{"compound": "non-crystalline InGaZnO₄", "system": "Ga atom (bonded to 5 O; 3.35 Å from the defect) at an O vacancy holding one H (charge +1; as H on metal; the missing O was bonded to 1 In, 1 Ga and 1 Zn; nearest metals Zn at 2.0 Å, Ga at 2.0 Å, In at 2.5 Å, Ga at 2.7 Å and Ga at 3.1 Å)", "method": "DFT (r2SCAN)", "remark": "not checked against measurements; a learned potential made the glass; without the cell's charged background, about 0.2 eV higher per unit of positive charge; with the core hole its sign may differ", "initial-state Ga 1s binding-energy shift (relative to its element's mean in the defect-free film) [eV]": -0.02, "initial-state Ga 1s binding-energy shift (relative to the same atom without the defect) [eV]": 0.07}
{"compound": "a-SiO₂ slab with 4.1 surface OH per nm²", "system": "reaction OH* + Hthd → thd* + H2O (Hthd = 2,2,6,6-tetramethyl-3,5-heptanedione (enol)), 1.45 nm² of surface per supercell", "method": "r²SCAN+rVV10", "remark": "this method missed its lab check on barriers; one patch of a glass that a learned potential made; the slab has a lower form", "activation barrier (from the adsorbed state) [eV]": 1.20, "transition-state energy (relative to the separated reactants) [eV]": -0.06}